When neutral antisite bismuth on the niobium sublattice (Bi<sub>Nb</sub>) in BiNb<sub>6</sub>Sb (Pm-3) (32-atom cell, from the pure elements) is calculated with DFT-PBE (remark: doubtful: it includes the strain energy of another functional's geometry), the formation energy E<sub>f</sub> is 3.46 eV.

We ran SCAN on neutral antisite zirconium on the hafnium sublattice (Zr<sub>Hf</sub>) (site 2 of 2) in ordered Hf<sub>0.8</sub>Zr<sub>0.2</sub>C (R-3m) (30-atom cell, from the pure elements) (remark: doubtful: it includes the strain energy of another functional's geometry) and found that its formation energy E<sub>f</sub> is 0.05 eV.

We ran DFT-r2SCAN on a neutral vacancy on the oxygen sublattice (V<sub>O</sub>) in cubic double perovskite barium zinc tungstate (40-atom cell, from the pure elements) and found that its formation energy E<sub>f</sub> is 5.70 eV.

When a neutral Al-on-P antisite (next to 2 Al and 2 In) in InAl2P3 (Imm2) (30-atom cell, from the pure elements) is calculated with MACE-MPA-0 (machine-learned potential), the formation energy E<sub>f</sub> is 2.59 eV.